Simulation summary

Al4P3Sb (space group R3m), -1% uniaxial strain along [0001] | PET-MAD-S 1.6+D3(BJ) (machine-learned potential) | volume per atom 22.1 Å^3/atom